DFT results

[DD-r2SCAN] low quartz (silicon(IV) oxide), Ga-on-Si substitution paired with a K interstitial defect, most stable configuration of each charge state (remark: the supercell may bias an open shell's anisotropy; depends on the cell's size; not checked against measurements): rate of change of the formation energy with equibiaxial tensile strain in (001), charge +1, Fermi level at the top of the valence band = -199 meV/%, minimum ∂E_form/∂ε over orientations, uniaxial tension along [100] with lateral relaxation, charge state +1, Fermi level at E_v = -117 meV/%, maximum strain derivative of the defect formation energy over orientations, uniaxial tension along [100], charge state +1, Fermi level at the VBM = -26 meV/%
[HSE] rutile tin(IV) oxide, Al-on-Sn substitution paired with an In-on-Sn substitution, most stable configuration of each charge state (remark: the supercell may bias an open shell's anisotropy; not checked against measurements): rate of change of the formation energy with equibiaxial tensile strain in (001), charge -1, Fermi level at the top of the valence band = 8 meV/%, slope of defect formation energy vs. tensile strain, uniaxial stress along [100], charge -1, Fermi level at the valence band edge = 2 meV/%
[r²SCAN] monoclinic zirconium(IV) oxide, Sr-on-Zr substitution paired with a Ta-on-Zr substitution, most stable configuration of each charge state (remark: the supercell may bias an open shell's anisotropy; not checked against measurements): rate of change of the formation energy with equibiaxial tensile strain in (001), charge -2, Fermi level at the top of the valence band = -246 meV/%, slope of defect formation energy vs. tensile strain, uniaxial stress along [100], charge -2, Fermi level at the valence band edge = -134 meV/%
[r²SCAN] beta-Ga2O3 (C2/m), Li on Ga's site next to Zn on Ga's site, in its lowest form at each charge (remark: the supercell may bias an open shell's anisotropy; not checked against measurements): slope of the defect formation energy versus biaxial strain in the (001) plane (tensile positive) for charge state 0 = -230 meV/%, strain derivative of the defect formation energy under uniaxial tension along [100], charge state 0 = -150 meV/%